crystal; case; functional; remark; formation energy with the electron reservoir at the electrode Fermi level and O2 molecules as the atomic reservoir [eV]; scavenging energy to move this site's O into the electrode (negative if favourable), on an inner site of the electrode's N, which is pushed towards the interface or into it [eV]; O transfer energy from this site to the nearer interface (negative = favourable) [eV]
oxygen vacancy in TiN(001)/amorphous HfO2/TiN(001) capacitor stack with 5.2 nm⁻² of additional oxygen; distance to the outermost electrode plane 4.2 Å, interface 1, in am-HfO2, coordination 4 Hf, sheet density 8.6×10¹³ cm⁻²; LAK; "one site in one model; includes a wider rearrangement of the stack; not checked against measurements"; 3.87; 4.49; 2.07